First-principles data

Crystal  Symmetry  Method  Result
Cr4 F2 O9 Si2  P321, No. 150  r2SCAN+U+rVV10  largest atomic magnetic moment 2.40 μB; magnetization 0.00 T; E(lowest non-FM order) − E(FM) -101 meV per magnetic atom
Ag5 Ga1 In12 Zr30 (112)  I422, No. 97  DFT (r2SCAN)  E_vac − E_F 3.67 eV